Calculated properties

Crystal; Symmetry; Functional; Remark; Enthalpy of mixing ΔH_mix from the P4/nmm end members ScNbSi and ScVSi [meV per atom]
NbSc4Si4V3; No. 121; DFT-r2SCAN; doubtful: the cell and its end members may not have kept one structure; 5.675